formula, case, theory, result
the transition state of the gas-phase oxidative addition Ir(EtCp)(CO) + SiH2Cl2 → Ir(SiH2Cl)(EtCp)Cl(CO), triplet path, ωB97X-D3(BJ), r(Si–Cl) for the bond being broken 2.72 angstrom; bond order (Mayer) of the Si–Cl bond undergoing cleavage 0.30; forming Ir–Si bond length 2.34 angstrom; Mayer bond order between the bond-forming Ir and Si atoms 0.84; forming Ir–Cl bond length 2.71 angstrom; Mayer bond order between the bond-forming Ir and Cl atoms 0.48
gas-phase oxidative-addition pathway from IrH(CO)3 + SiH2Cl2 to IrH(SiH2Cl)Cl(CO)3, -, ωB97X-D3(BJ), Si···Cl distance for the cleaved bond in the product 2.97 angstrom; product Mayer bond order for the broken silicon–chlorine bond 0.14; Ir-Si distance in the product (new bond) 2.39 angstrom; Mayer bond index for the Ir-Si bond formed in the product 0.75; Ir-Cl distance in the product (new bond) 2.38 angstrom; Mayer bond index for the Ir-Cl bond formed in the product 0.67
encounter complex in the gas-phase silyl-transfer reaction between YCl3 and Si2Cl6 yielding Y(SiCl3)Cl2 and SiCl4, singlet, ωB97X-D3(BJ), Si–Cl separation for the bond created by the reaction 3.50 angstrom; Si-Cl Mayer bond order (bond formed by the reaction) 0.05
transition state of the gas-phase addition Nb((CH3)3CN)(N(CH3)2)3 + SiH2Cl2 → Nb(SiH2ClNC(CH3)3)(N(CH3)2)3Cl, singlet path, ωB97X-D3(BJ), r(Si–Cl) for the bond being broken 2.39 angstrom; bond order (Mayer) of the Si–Cl bond undergoing cleavage 0.64; forming Nb–Cl bond length 3.44 angstrom; Mayer bond order between the bond-forming Nb and Cl atoms 0.22; forming Si–N bond length 1.79 angstrom; Mayer bond order between the bond-forming Si and N atoms 0.84
exit-channel complex of the gas-phase ReCl5 + SiH(CH3)3 → ReHCl4 + SiCl(CH3)3 ligand exchange, triplet, ωB97X-V, Si–Cl separation for the bond created by the reaction 2.15 angstrom; Si-Cl Mayer bond order (bond formed by the reaction) 0.85
transition state for gas-phase ligand exchange between SnCl2 and SiF4 to give SnClF and SiClF3, "singlet path, step 2 of 2", ωB97X-D3(BJ), Si–Cl separation for the bond created by the reaction 2.07 angstrom; Si-Cl Mayer bond order (bond formed by the reaction) 1.03